Formula  Space group  Case  Theory  Remark  Result
TiO2  P4_2/mnm  rutile-type structure, shear on (010) along [001], other stresses relaxed  r²SCAN  this method missed its lab check; in r2SCAN an instability sets in before the peak  ideal shear strength (first maximum of the true stress) 29.5 GPa; theoretical strength as a fraction of the shear modulus (τth/μ) 0.230
SnS2  P-3m1  1T, (0001)[2-1-10] shear deformation, relaxed-stress conditions for all other components  rev-vdW-DF2  the same calculation in r2SCAN+rVV10 missed its lab check; the indices depend on the axes' setting, which may be turned 180° about c from the usual one  ideal shear strength (first maximum of the true stress) 0.52 GPa
Ru  Fm-3m  in shear on (001) along [110], other stresses relaxed  RPBE  the same calculation in r2SCAN missed its lab check; in r2SCAN an instability sets in before the peak  ideal shear strength (first maximum of the true stress) 32.8 GPa
SnO2  P4_2/mnm  rutile-type structure, shear on (001) along [010], other stresses relaxed  RPBE  the same calculation in r2SCAN missed its lab check  ideal shear strength (first maximum of the true stress) 21.8 GPa
AlN  F-43m  shear plane (111), shear direction [-1-12], remaining stresses zero  HSE06 on r2SCAN geometries  the same calculation in r2SCAN missed its lab check; in r2SCAN an instability sets in before the peak  ideal shear strength (estimated at the r2SCAN peak strain) 36.6 GPa
TaSi2  P6222  C40 structure, in shear on (11-20) along [0001], other stresses relaxed  r²SCAN  this method missed its lab check  ideal shear strength (first maximum of the true stress) 23.4 GPa; theoretical strength as a fraction of the shear modulus (τth/μ) 0.155
CdSe  P6_3mc  wurtzite, (0001)[1-100] shear, all other stress components relaxed  HSE06 on r2SCAN geometries  the same calculation in r2SCAN missed its lab check  ideal shear strength (estimated at the r2SCAN peak strain) 2.75 GPa
BeO  P6_3mc  wurtzite, (10-10)[-12-10] shear, all other stress components relaxed  HSE06 on r2SCAN geometries  the same calculation in r2SCAN missed its lab check  ideal shear strength (estimated at the r2SCAN peak strain) 29.2 GPa